compound, space group, functional, result
AlGaN2, P4/nmm, LDA, cell volume per atom 8.8 Å3/atom
AuNi4Lu, F-43m, r²SCAN, calculated E_gap 0.00 eV